NbTaC₂ (R3m), neutral point defect V_{Nb}, 28-atom cell, from the pure elements by r²SCAN-L (remark: doubtful: it includes the strain energy of another functional's geometry) → defect formation energy 5.7 eV
V₅P₃N (P6₃/mcm), neutral point defect Vac_{V} (8-fold site), 36-atom cell, from the pure elements by BEEF-vdW (remark: doubtful: it includes the strain energy of another functional's geometry) → defect formation energy 0.6 eV
AgCuTl2Cl6 (I4/mmm), neutral Tl-on-Cl antisite (site 1 of 2), 30-atom cell, from the pure elements by r²SCAN+SOC (remark: doubtful: it includes the strain energy of another functional's geometry) → defect formation energy 0.3 eV
Sc₂BaSe₄O₁₂ (P-1), neutral point defect Oᵢ, 38-atom cell, from the pure elements by r²SCAN+D3(BJ)-ATM (remark: doubtful: it includes the strain energy of another functional's geometry) → defect formation energy -0.1 eV
Sc2NiZn3 (R-3m), neutral Sc-on-Ni antisite, 24-atom cell, from the pure elements by PBEsol → defect formation energy 1.1 eV
GaZnZr₄ (I422), neutral point defect Ga_{Zr}, 24-atom cell, from the pure elements by r2SCAN → defect formation energy 0.5 eV
Al₂In₂AsSb₃ (P1), neutral point defect Sb_{As}, 32-atom cell, from the pure elements by LDA (remark: doubtful: it includes the strain energy of another functional's geometry) → defect formation energy 0.1 eV
LiTiNO (Pmmn), neutral Ti-on-Li antisite, 32-atom cell, from the pure elements by MACE-MPA-0 (machine-learned potential) → defect formation energy -1.4 eV